Computed values

When a Zn atom (bonded to 4 O and 1 H; to 4 O without the defect; 1.46 Å from the defect) at an O vacancy holding one H (charge -1; as H on metal; the missing O was bonded to 1 Ga and 2 Zn; nearest metals Zn at 1.5 Å, Zn at 2.1 Å, Ga at 2.7 Å, Ga at 2.9 Å and Ga at 3.4 Å) in amorphous Ga-Zn mixed oxide with a molar Ga-to-Zn ratio of 1:1 is calculated with LAK on r2SCAN geometries (remark: such values missed their lab check; a learned potential made the glass; metals trap two of the electrons), the QCC C_Q for Zn-67 is 39.1 MHz. We ran r2SCAN on C_O in monoclinic zirconium dioxide (O site surrounded by 3 Zr atoms averaging 2.09 Å away, m_tot(q = +2) = 2 μB, m_tot(q = +1) = 1 μB, q = +1 not in its ground-state configuration) (remark: one charge is never the lowest (negative U); the spin is unsure; the host also self-traps holes; such energies were too low in their lab check) and found that its vertical emission energy for radiative hole capture at charge state +1 is 1.30 eV and its Franck-Condon photoionization energy for hole release from charge +2 is 3.23 eV.